DFT results

Q: What does rev-vdW-DF2 give for the band of the antisymmetric Si-O stretch of OH bonded to Si (mixed with the bend of OH bonded to Si; one mode per cell) at the reacting site before the step O-H* + SiMe3Cl → O-SiMe3* + HCl on a-SiO2 surface at a coverage of 4.1 OH/nm² (computational cell 1.5 nm² in area) (remark: such values missed their lab check in r2SCAN+rVV10; one small patch, and a learned potential made the glass)?
A: The vibrational frequency in the harmonic approximation is 1006 1/cm.